Computed values

According to PBEsol on r2SCAN+rVV10 geometries, KTaO3 perovskite ((110) film at 0% biaxial strain, space group Pm-3m, pseudocubic axes a ≤ b) (remark: not checked against measurements) has a ⟨Z*aa⟩ of K of 1.15 e, a bb component of the Born effective charge tensor averaged over K sites of 1.15 e, a ⟨Z*cc⟩ of K of 1.15 e, a ⟨Z*aa⟩ of Ta of 8.75 e, a bb component of the Born effective charge tensor averaged over Ta sites of 8.75 e and a ⟨Z*cc⟩ of Ta of 8.75 e.